Simulation summary

- monoclinic hafnium dioxide, (In_Hf + Li_i) complex, charge +1, spin 1/2, about C1 symmetry, nucleus: Li with 5 O at 1.84 to 2.13 Å, 1 In at 2.36 Å and 1 Hf at 2.62 Å, part of the defect, 6.38 Å from the atom with the most spin: DD-PBE0 on HSE06 geometries isotropic HFCC of ⁷Li -0.14 MHz, axial component b of the ⁷Li hyperfine tensor (A∥ = A_iso + 2b) 0.29 MHz, e²qQ/h for ⁷Li -0.28 MHz, spin-up minus spin-down electron count in the atom's Voronoi cell 0.000 electrons
- wurtzite gallium(III) nitride (P63mc, #186), (Li_Ga + O_N) complex, charge 0, spin 1/2, about Cs symmetry, nucleus: Li with 2 N at 1.94 Å and 1 O at 2.01 Å, part of the defect, 2.43 Å from the atom with the most spin: DD-PBE0 on HSE06 geometries isotropic HFCC of ⁷Li -6.74 MHz, axial component b of the ⁷Li hyperfine tensor (A∥ = A_iso + 2b) 2.40 MHz, e²qQ/h for ⁷Li -0.34 MHz, spin-up minus spin-down electron count in the atom's Voronoi cell 0.021 electrons